Formula; System; Functional; Remark; Result
transition state for O diffusion into Co/Si-terminated CoSi(100); the least strongly bound of 5.1 O/nm² adsorbed atoms (4 per cell), the others staying on the surface, on the path between its preferred site in the top 2.15 Å and its preferred site 2.15 to 4.3 Å below the surface; rev-vdW-DF2; magnetic, but relaxed without spin; "max. host atom displacement (combined effect of all O in the cell) 0.71 Å; substrate distortion energy E_dist per cell from all oxygen atoms combined 2.95 eV"
the transition state for diffusion of H into the Mo/Si-terminated tetragonal MoSi2(110) surface; the most weakly bound atom of an adsorbed layer of 9.3 H atoms/nm² (5 per cell), with the others left on the surface, between its most stable site up to 2.15 Å deep and that 2.15 to 4.3 Å deep; rev-vdW-DF2; -; "max. host atom displacement (combined effect of all H in the cell) 0.22 Å; substrate distortion energy E_dist per cell from all hydrogen atoms combined 0.56 eV"
transition state for P penetration into the Mo(110) surface; 1.8 phosphorus atoms nm⁻², on the path linking the energetically preferred surface and subsurface (to 2.15 Å depth) positions; rev-vdW-DF2; the saddle leads to a state with a displaced host atom; "Δr_max (host atoms) 0.66 Å; host deformation energy 4.13 eV"
interstitial N impurity in the subsurface of Ru(10-15) (stepped); 1.0 N nm⁻², minimum-energy site for 2.15 Å ≤ depth ≤ 4.3 Å; rev-vdW-DF2; -; "Δr_max (host atoms) 0.15 Å; host deformation energy 0.82 eV"
subsurface chlorine occupying an interstitial position in Al-terminated theta-CuAl2(001); 1.4 Cl nm⁻², minimum-energy site for 2.15 Å ≤ depth ≤ 5 Å; rev-vdW-DF2; metastable, as a structure with a displaced host atom lies lower; "Δr_max (host atoms) 0.87 Å; host deformation energy 1.73 eV"
Si-terminated C49-TiSi2(021) slab with O in a subsurface interstitial position; axes a < c < b, 1.2 O atoms/nm², most stable site 2.37 to 4.73 Å deep; rev-vdW-DF2; the real surface would probably be partly covered by its own adatoms; "Δr_max (host atoms) 0.37 Å; host deformation energy 0.93 eV"
interstitial F atom beneath the NiSi2(111) surface with Si termination; least tightly bound of 5 adsorbed F per cell (9.8 per nm²), incorporated at its most favorable site up to 2.58 Å into the slab, with the others kept on the surface; rev-vdW-DF2; -; "max. host atom displacement (combined effect of all F in the cell) 1.60 Å; substrate distortion energy E_dist per cell from all fluorine atoms combined 2.72 eV"
subsurface interstitial S under the Si-terminated PtSi(011) surface; axes b < a < c, 1.3 S atoms/nm², most stable site 2.37 to 4.73 Å deep; rev-vdW-DF2; metastable, as a structure with a displaced host atom lies lower; "Δr_max (host atoms) 0.96 Å; host deformation energy 3.30 eV"
interstitial H atom beneath the Al3Ta(110) surface with Al termination; 1.4 H nm⁻², minimum-energy site for 2.15 Å ≤ depth ≤ 5 Å; rev-vdW-DF2; -; "Δr_max (host atoms) 0.12 Å; host deformation energy 0.18 eV"
the transition state for diffusion of N into the W(100) surface; 1.2 N atoms/nm², between its most stable site up to 2.15 Å deep and that 2.15 to 4.3 Å deep; rev-vdW-DF2; -; "Δr_max (host atoms) 0.47 Å; host deformation energy 1.85 eV"
F at a subsurface interstitial site of FM Co(0001); 2.1 F nm⁻², minimum-energy site for 2.15 Å ≤ depth ≤ 4.3 Å; rev-vdW-DF2; -; "Δr_max (host atoms) 0.73 Å; host deformation energy 2.34 eV"
the transition state for diffusion of Cl into the Al-terminated γ-TiAl(110) surface; indices of the four-atom cell, 1.5 Cl atoms/nm², between its most stable site on the surface and that up to 2.15 Å deep; rev-vdW-DF2; the saddle leads to a state with a displaced host atom; "Δr_max (host atoms) 1.22 Å; host deformation energy 2.71 eV"
transition state for P diffusion into Al/Sc-terminated Al3Sc(111); 1.1 phosphorus atoms nm⁻², on the path linking the energetically preferred surface and subsurface (to 2.15 Å depth) positions; rev-vdW-DF2; the saddle leads to a state with a displaced host atom; "Δr_max (host atoms) 0.92 Å; host deformation energy 1.71 eV"
B at a subsurface interstitial site of FM Ni(111); 2.1 B nm⁻², minimum-energy site for 2.15 Å ≤ depth ≤ 4.3 Å; rev-vdW-DF2; -; "Δr_max (host atoms) 0.20 Å; host deformation energy 0.70 eV"
subsurface interstitial O under the Ti(0001) surface; 1.9 O atoms/nm², most stable site up to 2.15 Å deep; rev-vdW-DF2; magnetic, but relaxed without spin; "Δr_max (host atoms) 0.15 Å; host deformation energy 0.14 eV"